When the (100) surface of CaAg2Ge2 [I4/mmm] (6.4 Å film) is calculated with r2SCAN meta-GGA, the workfunction is 4.01 eV.
When the (001) face of tetragonal Sn₆Co₄Ca [I4̄2m] (9.3-Å-thick slab) is calculated with DFT (PBEsol), the workfunction is 4.61 eV.
When the (112̄0) face of rhombohedral CuO₂Br [R3̄m] (9.4-Å-thick slab) is calculated with HISS (remark: doubtful), the workfunction is 6.14 eV.
When the (110) surface of Pd3CuIn2 [P4/mmm] (4.6 Å film) is calculated with HSE12s (remark: doubtful), the workfunction is 4.45 eV.
When a (010) film of ScTiGe4 (about 9 Å thick (on the ordered crystal's own axes)) is calculated with HSE06 hybrid DFT, the workfunction is 4.29 eV.
We ran HSE06 hybrid DFT on a thin film exposing the (100) face of Ru₅Nb₃Ti₂ (~13 Å thick ({211} of the parent cubic lattice)) and found that its workfunction is 4.08 eV.
We ran HSEsol on the (100) surface of Au3GeSb [P-1] (8.5 Å film) and found that its workfunction is 4.58 eV.
When the (001) face of tetragonal Mo₂Nb [I4/mmm] (9.5-Å-thick slab) is calculated with r²SCAN+SOC, the workfunction is 3.79 eV.